Simulation summary

Task: estimate the HSE06 result for Ba2La2Cu2Se3S3 (Pm) (+1.5% biaxial strain in the (001) plane).
Answer: first-shell Cu bond distance (max.) 2.887 Å and out-of-plane strain normal to (001) -0.982 %

Task: estimate the r2SCAN result for CaCu2O3 (Pmmn) (-1.5% uniaxial strain along [100]).
Answer: first-shell Cu bond distance (max.) 2.009 Å and average transverse strain 0.549 %